hybrid DFT (HSE06) run on LaAgO (P4/nmm), (100) surface, 10.0 Å film (remark: doubtful: it includes the strain energy of another functional's geometry) finished: surface energy = 0.73 J/m^2
DFT-PBEsol run on Al4As5In4Sb3 (Cm, monoclinic), neutral vacancy on the Sb sublattice (V_Sb) (next to 1 Al and 3 In), 32-atom supercell, referenced to the pure elements (remark: doubtful: it relaxed to a cell whose proportions differ from the given one's by over 8%) finished: formation energy = 1.92 eV
DFT-PBEsol run on PtRh5 (P-62m, hexagonal), neutral Rh antisite on the Pt site (Rh_Pt), 36-atom supercell, Rh-rich conditions finished: formation energy = 0.23 eV
HLE17 run on NiRh2Se6 (P-1, triclinic) finished: near-Fermi-level density of states (DOS, window half-width ≈ 0.4 eV) = 0.433 states/eV per atom